Calculated properties

InAuSb₂ (Pmm2) by r2SCAN meta-GGA (remark: doubtful: the cells may differ in a second way, such as a distortion that only some of them made, so their differences needn't come from the stated change) => DOS within ~0.2 eV of EF 0.384 states/eV per atom, average vF 10.15 10⁵ m/s
Pd₃Si₂ (R3̄m), (0001)-plane biaxial strain: +1.2% by TM => DOS within ~0.2 eV of EF 0.474 states/eV per atom, mean in-plane stress (negative in compression) 3.205 GPa
TiZrB₂ (Amm2) by OFR2 => DOS within ~0.2 eV of EF 0.652 states/eV per atom, average vF 3.308 10⁵ m/s
HfZnNiAl (P6₃mc) by HSE06 hybrid DFT => DOS within ~0.2 eV of EF 0.242 states/eV per atom